Computed values

Task: estimate the DFT-LDA result for a (001) film of MoSi2 (about 8 Å thick, with Ge for the outermost Si).
Answer: WF 4.64 eV

Q: What does r2SCAN meta-GGA give for a neutral Te vacancy (next to 1 Au and 3 Ni) in tetragonal AuNi5Te8 in I-4m2 (pure-element reservoirs, 28-atom supercell)?
A: The ΔEf is 1.19 eV.

Task: estimate the HSE06 hybrid DFT result for the (010) surface plane of monoclinic Ge4S2SeTe in P21/m (5.9 Å thick film).
Answer: IP 4.90 eV

Task: estimate the N12 result for a neutral H interstitial in cubic V2Pd in Fd-3m (24-atom simulation cell, V-rich chemical potentials) (remark: doubtful: it includes the strain energy of another functional's geometry).
Answer: ΔEf 0.13 eV

Task: estimate the MS2 result for TaVN in Cm (remark: doubtful: it includes the strain energy of another functional's geometry).
Answer: ΔEf -0.94 eV/atom

Q: What does DFT (PBEsol) give for a (110) slab of SrTl (~8 Å thick, outermost Sr replaced by Ba)?
A: The computed bandgap energy is 0.00 eV.

Q: What does DFT (PBEsol) give for the (100) surface of Na3TaS4 in I-42m (12.3 Å film)?
A: The IP is 5.29 eV.

Task: estimate the DFT (PBEsol) result for the (010) surface plane of monoclinic K2BeO2 in P21/c (5.7 Å thick film).
Answer: mean nearest-neighbour distance 1.890 Å, distance between the top and bottom atomic planes of the slab 5.327 Å and min. internuclear distance 1.484 Å